DFT results

At the r²SCAN+rVV10 level, hexagonal Ti3Rh3Si2P (P-6) (remark: the magnetic order is undecided) shows a max. atomic moment of 0.09 μ_B, a volume magnetization μ0M of 0.05 T, an absolute DOS spin polarization at EF of 3 % and a magnetic energy difference ΔE = E_other − EFM (lowest-energy other order) of 0.6 meV per magnetic atom. At the RPBE level, hexagonal LiMg3Ti2B12 (P6mm) (compare: mixture) shows a V0 (RPBE) of 9.39 A^3/atom and a RPBE enthalpy of formation ΔHf at 0 K of -0.400 eV/atom. At the DFT (r2SCAN) level, orthorhombic Cr3BN (Cmcm) shows a D_calc of 6.41 g/cm^3, an E_hull (compound itself excluded from the hull) of 196 meV/atom, a cohesion energy of 4.64 eV/atom and a D(EF) of 0.55 per eV per atom. According to DFT (r2SCAN), Ca2Lu3N4 (C2/m) (remark: the magnetic order is undecided) has a max. atomic moment of 0.04 μ_B and a volume magnetization μ0M of 0.08 T. At the DFT (r2SCAN) level, orthorhombic YSiH (Cmcm) (spin-orbit: if heavy) shows an electrical resistivity due to phonon scattering at room temperature in the direction of highest conductivity (r²SCAN plus any spin-orbit coupling correction) of 11.34 μΩ-cm, a ρ_max/ρ_min over directions (r2SCAN, SOC-corrected where applicable) of 2.57, an electrical resistivity due to phonon scattering at 77 K in the Ziman approximation, using r2SCAN with any correction for spin-orbit interaction of 2.18 μΩ-cm, a phonon-limited TCR at room temperature (r2SCAN, including any SOC correction) of 0.435 % per K, a Drude scattering time τ at room temperature of 22.4 fs and a Drude plasma frequency calculated with r2SCAN of 3.48 eV. At the DFT (r2SCAN) level, cubic PSN (Pb2ScNbO6) (Pa-3) shows a D_calc of 7.89 g/cm^3, an E_hull (compound itself excluded from the hull) of 36 meV/atom and a cohesion energy of 5.81 eV/atom. At the DFT (r2SCAN) level, hexagonal Ti3AlB8 (P6/mmm) shows a formation energy from the elements of -0.8 eV/atom. At the r²SCAN+rVV10 level, monoclinic La2RuN3 (C2/c) shows a net spin moment of 0.0 Bohr magnetons per atom. According to vdW-DF-cx, β-gallium monoselenide (P63/mmc) has an E_exf per unit area of 17.1 meV/Å^2. According to r²SCAN+rVV10, tetragonal ordered In0.5Ga0.5As(110) surface (I-42d) has a surface energy σ of 0.8 J m-2. At the Boltzmann equation in PET-MAD, on a structure that the potential relaxed and DFT didn't level, rhombohedral K10Zn4Ge4SeS16 (R3m) (temperature: 300) shows an avg. phonon linewidth/frequency (300 K, BTE, ML potential) of 14.24 %. According to DFT (r2SCAN), tetragonal Hf2Rh5PtB (P4/mmm) has a cell volume per atom of 14 A^3/atom. According to a learned potential, quasi-harmonic to first order, on a structure that the potential relaxed and DFT didn't, hexagonal nickel bismuthide (NiBi) (P63/mmc) has a mean linear thermal expansivity at room temperature calculated with a machine-learned force field (MLFF) of 14.9 10⁻⁶/K, a mean linear thermal expansion coefficient from 300 to 1000 K predicted by a machine-learning potential of 15.2 10⁻⁶/K, a mean Grüneisen constant at room temperature using a machine-learned force field of 2.03, a (∂P/∂T)_V at room temperature from a machine-learned interatomic potential of 4.27 MPa/K, an αa(300 K) from a machine-learned interatomic potential of 14.4 10⁻⁶/K and a linear thermal expansion coefficient along the b axis at room temperature from a machine-learned potential of 14.4 10⁻⁶/K. At the DFT (r2SCAN) level, PtS-type platinous oxide shows a modulus of elasticity in shear of 45 GPa and a Young's modulus of 126 GPa. At the r²SCAN+rVV10 level, tetragonal YMnTe4 (P4/nmm) shows a D_calc of 5.90 g/cm^3, an E_hull (compound itself excluded from the hull) of 11 meV/atom, a cohesion energy of 3.87 eV/atom and a D(EF) of 0.12 per eV per atom. At the DFT (r2SCAN) level, orthorhombic Ba3Sc2IrO9 (Immm) shows a cell volume per atom of 14 A^3/atom. According to AMSET without the carriers' screening of phonons (r²SCAN's bands fitted to HSE06's, with spin-orbit coupling), cubic La3Au3Bi4 (I-43d) (temperature: 900, bands: hse06, carriers: holes, doping: 19) has a thermoelectric power from AMSET for 10¹⁹ holes/cm³ at 900 K of -163 μV/K, a maximum p-type power factor at 900 K from AMSET of 68.0 μW/(cm K²), a peak thermoelectric power factor (PF) for holes along the most favorable axis calculated with AMSET at 900 K of 68.0 μW/(cm K²), a p-type power factor anisotropy at 900 K (AMSET, best-axis peak over worst-axis value at the same doping) of 1.0 and a p-type zT_max at 900 K for an assumed κ_lat of 2.10. According to strained cells' stresses (r²SCAN+rVV10), orthorhombic Sn3Te2Se (Pnma) (temperature: 900, bands: hse06, carriers: holes, doping: 19) has a longitudinal modulus used as AMSET input of 48 GPa. According to strained cells' levels (r²SCAN, without spin-orbit coupling), tetragonal CuAu2TaTe4 (P-42m) (temperature: 600, bands: hse06, carriers: holes, doping: 19) has a deformation potential E_def of the valence band of 1.2 eV. According to G0W0 from r²SCAN, rhombohedral Na2InIrS4 (R-3m) (start: r²SCAN) has a lowest direct QP gap from one-shot GW starting from r2SCAN of 2.50 eV and a lowest direct bandgap relative to the fundamental bandgap (one-shot GW from r2SCAN) of 0.20 eV. According to DFT (r2SCAN), rhombohedral LiSr3CeMgCd4As7 (R3m) has a D_calc of 5.40 g/cm^3, a cohesion energy of 3.15 eV/atom and a D(EF) of 0.132 per eV per atom. At the DFT (r2SCAN) level, LiHf2S4 (Fd-3m) shows a D_calc of 5.65 g/cm^3, an E_hull (compound itself excluded from the hull) of -2 meV/atom, a cohesion energy of 5.50 eV/atom and a D(EF) of 0.49 per eV per atom. At the r²SCAN+rVV10 level, orthorhombic KIn3Cl6(111) surface (Pmc21) (remark: perhaps lowered by a distortion) shows a surface energy σ of 0.1 J m-2. According to DFT (r2SCAN), triclinic K2SiS4 (P-1) has a net spin moment of 0.0 Bohr magnetons per atom.